Calculated properties

formula, space group, system, method, remark, result
ordered Hf0.5Zr0.5O2, "Pc, monoclinic", "La on the Zr site paired with a H interstitial defect, polar orthorhombic phase, Hf and Zr in alternate (001) planes, charge +1, spin 1/2, about C1 symmetry, nucleus: Hf with 7 O at 2.02 to 2.34 Å, 2.08 Å from the atom with the most spin", HSE06, "a lower, rearranged state exists; the isotropic part lacks core polarization", isotropic component of the ¹⁷⁷Hf hyperfine tensor -24.5 MHz; axial part (A∥ − A_iso)/2 of the ¹⁷⁷Hf hyperfine tensor -0.99 MHz
vacuum-separated ZrO2 (001) slab containing 2 cation planes and constructed from the tetragonal structure (space group P42/nmc), -, "Miller indices referred to a 3.6 × 3.6 × 5.2 Å cell, 2 H2O adsorbed per 26 Å² surface cell on each side", HSE06 on r²SCAN+rVV10 geometries, this method missed its lab check; it may have no barrier to the lower form; sensitive to the arrangement of H; only metastable; the k-mesh can miss a band edge, bulk-referenced IP of the surface with the higher vacuum energy 6.85 eV; bulk-referenced ionization potential on the side with the lower vacuum level 6.20 eV
amorphous SiBCN network in which 8% of the atoms are hydrogen (simulation cell Si28B24N54C8H10), -, "reaction B-N + HBr → B-Br + H-N of one molecule with one B-N bond, attack on B with 2 N and 1 C neighbours at one 1.46 Å bond chosen for a low-lying transition state, the departing N having 1 B and 2 Si neighbours at 109° and 114° to the bond", r²SCAN+rVV10, the glass is a bond-switching model; this glass's gap and easiest reactions may be those of defects; the molecule falls apart with no barrier; the attacked bond doesn't fully break, reaction-energy zero-point correction ΔZPE (free gas and pristine glass as reference) 0.16 eV
bilayer of α-In2Se3-type In2Te3 (fourfold side down) on α-In2Se3-type In2Te3 (fourfold side up) in AcBbA AbBcA stacking, -, "stacking listed bottom to top, anions in uppercase", rev-vdW-DF2, "not checked against measurements; a layer's own planes slip at some shifts, so it may keep its form only by symmetry; sensitive to the choice of valence shells", E − E(AcBbA BcCaB) 112.22 meV per unit cell; vertical distance between the nearest atomic planes of adjacent layers 4.153 Å
elementary step SiH2I2* → SiH2I* + I* over Ni/Si-terminated NiSi(111) with 7.8 Ni adatoms per nm², -, slab cell with a surface area of 1.16 nm², harmonic transition-state theory on r²SCAN+rVV10//rev-vdW-DF2, "the same calculation in rev-vdW-DF2 missed its lab check on clean surfaces' barriers; the path may rise further; only an estimate, as no saddle converged; further bonds break past the saddle", log10 of the reactive uptake coefficient per gas-surface collision at T = 300 °C 0.0
AlN, -, "Mg on the Al site paired with S on the N site, charge +1, spin 1/2, about Cs symmetry, nucleus: N with 4 Al at 1.86 to 1.90 Å, 2.96 Å from the atom with the most spin, mean of 2 alike", HSE06, -, isotropic part of the nitrogen-14 hyperfine tensor 0.97 MHz; axial part b of the ¹⁴N hyperfine interaction (A∥ = a_iso + 2b) 1.66 MHz; e²Qq/h (¹⁴N) -0.09 MHz; spin density integrated over the atom's Voronoi cell 0.027 electrons; site-projected net spin of s character (PAW sphere) 0.001 electrons; net p-electron spin within the atom's projector augmented-wave sphere 0.020 electrons
amorphous indium-zinc oxide (2:1 In:Zn), -, "In atom (neighbours O at 2.01, 2.15, 2.35, 2.36 and 2.50 Å; H at 1.76 Å; nearest metal Zn at 3.07 Å; 1.76 Å from the defect) at an O vacancy holding one H (charge -1; as H on metal; the missing O was bonded to 3 In and 1 Zn; nearest metals In at 1.9 Å, In at 2.1 Å, In at 2.6 Å, Zn at 2.7 Å and In at 2.9 Å)", r²SCAN ΔSCF, "not checked against measurements; a learned potential made the glass; it may ionize in a larger cell; metals trap two of the electrons, and in HSE06 such forms are almost never as stable as charge +1; without the cell's charged background, about 0.2 eV higher per unit of positive charge", ΔEB(In 3d) with respect to the pristine-film In average -0.25 eV
cubic Ag, "Fm-3m, cubic", "Ta on Ag's site at the 1/2⟨110⟩ edge dislocation, b = 1/2⟨110⟩, ξ ∥ ⟨112⟩, (111) glide plane, defect repeated periodically every 9.9 Å along the line", PBEsol, "the same calculation in r2SCAN missed its lab check; only the best place tried, as it's hardly bound or is repelled", dislocation binding energy Eb (Eb > 0 means attraction) -0.02 eV
Σ17 (410)[001] symmetric tilt grain boundary in fcc Cu, -, "normal tensile loading at 0 K, zero lateral strain, bicrystal of 54 sites, 3.6 Å minimum width, 12 Å GB spacing, cutoff 450 eV", r2SCAN, not checked against measurements; usually a few % past an instability, ideal tensile strength σ_max (peak normal stress) 15.0 GPa
amorphous InGaZnO4, -, "In atom (neighbours O at 2.09, 2.09, 2.11, 2.15 and 2.29 Å; nearest metal Zn at 3.10 Å; 4.93 Å from the defect) at an O vacancy holding one H (charge 0; as H on metal; the missing O was bonded to 3 In; nearest metals In at 2.0 Å, In at 2.2 Å, In at 2.3 Å, Zn at 3.1 Å and In at 3.1 Å)", r2SCAN, not checked against measurements; a learned potential made the glass; the structure isn't a minimum in HSE06; it may ionize in a larger cell; this method's Ga and In couplings were 30 to 70% too small in two measured radicals; the isotropic part lacks core polarization; this form is never the stable one in HSE06, isotropic hyperfine parameter a for In-115 100 MHz; smallest-magnitude eigenvalue of the In-115 hyperfine matrix 99.0 MHz; ¹¹⁵In A-tensor principal value (middle by absolute value) 99.0 MHz; largest-magnitude eigenvalue of the In-115 hyperfine matrix 102 MHz
borosilicate glass (BSG) with 4 B atoms per 15 Si atoms (Si30B8O72 cell), -, "reaction B-O + HCl → B-Cl + H-O of one molecule with one B-O bond, single representative site, bond length 1.36 Å, bond angle 149° at the leaving O, nearest neighbors 3 O for the attacked B and 1 B and 1 Si for the leaving O", r²SCAN+rVV10, the glass is a bond-switching model, change in zero-point energy on forming the prereaction complex from the gas-phase molecule and the empty glass 0.06 eV
"hydroxylated monoclinic HfO2(-111), with 2.3 terminal OH, 2.3 bridging OH and 2.3 H2O per nm²", -, "surface Hf atom (bonded to 7 O, and to F of the adsorbate; 2.4 Å below the adsorbate-free surface's top heavy atom) beside intact adsorbed MoF6, coverage 0.76 per nm²", PBEsol ΔSCF on r²SCAN+rVV10 geometries, "its lab check passed, but had no case like this; its calibration, in a metal, may not carry over; a bond of the surface opens; less sure for a transition metal in a compound", "Hf 4f7/2 BE (vs. E_vac of the adsorbate-free surface, one-point calibration to experiment) 20.97 eV"
amorphous indium-gallium oxide (1:5 In:Ga), -, "Ga atom (bonded to 4 O and 1 H; to 4 O without the defect; 1.76 Å from the defect) at an O vacancy holding one H (charge +1; as H on metal; the missing O was bonded to 3 Ga; nearest metals Ga at 1.8 Å, Ga at 1.9 Å, Ga at 2.2 Å, Ga at 3.6 Å and Ga at 3.8 Å)", HSE06 on r²SCAN geometries, such values missed their lab check; a learned potential made the glass, nuclear quadrupole coupling constant C_Q of ⁷¹Ga -20.4 MHz
single Au adatom on a free-standing 2H WSe2 monolayer with 2% in-plane biaxial compression, -, -, dielectric-dependent range-separated hybrid r²SCAN, such values missed their lab check, (+/0) thermodynamic transition level above the valence band edge 0.32 eV; (+/0) thermodynamic transition level below the conduction band edge 2.35 eV; ε(+1/0) − E_vac -5.38 eV; (0/−) thermodynamic transition level above the valence band edge 1.86 eV; (0/−) thermodynamic transition level below the conduction band edge 0.81 eV; ε(0/-1) − E_vac -3.84 eV
inward N diffusion at Mo(100), -, "1.3 N/nm², most stable surface site → most stable subsurface site within the top 2.15 Å", r²SCAN+rVV10 on rescaled rev-vdW-DF2 geometries, "the same calculation in rev-vdW-DF2 missed its lab check; run without spin, though it may be magnetic", overall electronic energy barrier (w/o ZPVE) 4.15 eV
gas-phase ligand exchange between ScBr3 and SiCl4 to form ScBr2Cl and SiBrCl3, -, -, ωB97M-V//ωB97X-D3(BJ), not checked against measurements, H(TS) − H(separated reactants) at 298 K on the singlet (S = 0) surface 43.2 kJ mol⁻¹
bare TiN(100), -, "ordered monolayer of C6H6O (R-OH → RO* + ½ H2, R = phenyl)", rev-vdW-DF2, "not checked against measurements; a small difference, which magnifies errors; at one density or more, a ring has leant over, and binds through its carbons", "reaction energy ΔEr per molecule inserted into the monolayer (from 3.20 to 3.74 molecules/nm², negative if downhill) -0.5 eV"
β-Si3N4, "P63/m, hexagonal", "Ge on the Si site paired with Hf on the Si site, net magnetization 1 μB (q = -1), 0 μB (q = -2), metastable geometry for q = -2", HSE06, one charge is never the lowest (negative U); such values missed their lab check, emission FWHM at 0 K for hole capture in charge state -2 0.75 eV
gas-phase dissociative electron attachment e⁻ + Ge(OH)(Me-amd) → Ge(Me-amd) + OH⁻, -, "Me-amd: N,N'-dimethylacetamidinato", CCSD(T)//ωB97X-D3(BJ), not checked against measurements, 0 K thermochemical threshold energy 2.40 eV
HfO2 on Si(001), -, Si atom (bonded to 1 N at 1.83 Å and 3 Si at 2.34 to 2.47 Å; bonded to the added N; 1.7 Å into the Si from the interface) at a Si dangling bond (backed by three Si) with N in place of the Si (charge 0; 1.0 Å into the Si from the interface) in a stack, PBEsol ΔSCF on HSE06 geometries, atoms' shifts narrowly missed their lab check; one small model of the interface; the frozen core made Si's shifts 12% too large in test molecules, "ΔBE (Si 2p, same atom, with defect minus without) 0.82 eV; initial-state term of ΔEB(Si 2p) relative to the same atom in the defect-free model 0.86 eV; screening part of the defect-induced Si 2p core-level shift (same atom, with vs. without the defect) -0.04 eV"
clean GaN(10-10) surface, -, "etch step ClF3(g) → ClF (on 1 N) + 2 F (each on 1 Ga) (ClF3 breaking its Cl-F bond), A_cell = 0.99 nm²", HSE06-D3(BJ)//r²SCAN+rVV10, not checked against measurements; the path was followed in a higher electronic state, energy of reaction (infinitely separated reactants to product) -4.79 eV
Si(100)-(2×1)-H phase with all dimers doubly occupied as H–Si–Si–H, -, "band of the bend of SiH bonded to three Si (8 modes per cell) at the reacting site before the step Si-H* + Mo(NtBu)2(NMe2)2 → Si-Mo(NtBu)2(NMe2)* + HNMe2, 1.2 nm² per periodic cell", rev-vdW-DF2, -, intensity-weighted band center in the harmonic approximation 593 cm-1
amorphous indium-zinc oxide (1:2 In:Zn), -, "In atom (with a share of the trapped electrons; neighbours O at 2.13, 2.16, 2.16, 2.22 and 2.25 Å; nearest metal Zn at 2.88 Å; 2.53 Å from the defect) at interstitial H (charge -1; as a hydroxyl; nearest metals Zn at 2.4 Å, In at 2.5 Å, Zn at 2.6 Å, In at 2.7 Å and Zn at 2.7 Å)", HSE06 on r²SCAN geometries, "such values missed their lab check, which had only other elements; a learned potential made the glass; it may ionize in a larger cell; metals trap two of the electrons, and in HSE06 such forms are almost never as stable as charge +1; the sign means little, as η is near 1", C_Q(¹¹⁵In) -120 MHz; electric field gradient asymmetry parameter 0.84
the reaction HCHO* → CH2* + O* on Ru(0001) precovered with 5.9 CH3 per nm², -, 1.02 nm² cell, RPBE//rev-vdW-DF2, any barrier to entering the layer is left out, energy of the activated complex relative to the reactant in the gas phase 0.47 eV